At the MACE-MPA-0 (machine-learned potential) level, CeCu₂BiO₂Se₂ (P4mm) shows a VRH shear modulus G of 25.76 GPa, a Young's modulus (Voigt–Reuss–Hill average) of 68.25 GPa, an elastic constant C11 of 129.2 GPa, an elastic constant C12 of 42.08 GPa, an elastic constant C13 of 43.84 GPa and an elastic constant C33 of 80.50 GPa.